Computed values

Q: What does VASP (PBE, rigid bands) give for H|Ge1Si1|H at −3% strain with 21×10¹² electrons per cm²?
A: The electric-field-induced change in E_g is 62 meV, the V_gate is 3.04 V and the capacitance-equivalent SiO₂ thickness is 1.63 nm.

Task: estimate the r2SCAN meta-GGA result for CN|Si5|F at +1% strain with 18×10¹² electrons per cm².
Answer: electric-field-induced change in E_g -124 meV and capacitance-equivalent SiO₂ thickness 1.81 nm